Calculated properties

Calculations on positive charge carriers (holes) in GaNaCs2F6 (R-3m) with HSE06 + SOC (remark: The holes are so heavy that they may hop rather than move in bands, which the calculation assumes) yield a highest power factor over relaxation time (300 K) of 3.5 ×10¹⁰ W/(m K² s), a highest power factor over relaxation time (600 K) of 4.4 ×10¹⁰ W/(m K² s) and a highest power factor over relaxation time (900 K) of 4.7 ×10¹⁰ W/(m K² s).

With r2SCAN + SOC, we obtain for positive charge carriers (holes) in hexagonal GST (remark: The undoped crystal's own electrons and holes change the coefficient by 10 μV/K or more up to 10¹⁹ per cm³ at 300 K, up to 10²⁰ at 600 K and up to 10²⁰ at 900 K, and the second set's often at heavier doping and lower temperature too. Those values, of which some even have their sign reversed, hang on the gap, and on giving electrons and holes the same relaxation time. r2SCAN usually makes a gap too narrow) a highest power factor over relaxation time (900 K) of 8.9 ×10¹⁰ W/(m K² s).

Calculations on conduction electrons in In2Zn3S6 (P3m1) with HSE06 + SOC yield a highest power factor over relaxation time (300 K) of 1.7 ×10¹⁰ W/(m K² s), a highest power factor over relaxation time (600 K) of 5.3 ×10¹⁰ W/(m K² s) and a highest power factor over relaxation time (900 K) of 13 ×10¹⁰ W/(m K² s).

With HSE06 + SOC, we obtain for positive charge carriers (holes) in ordered Hg0.25Zn0.75Se (Pmn21) a highest power factor over relaxation time (with a coefficient of at least 100 microvolt per K, 600 K) of 16 ×10¹⁰ W/(m K² s).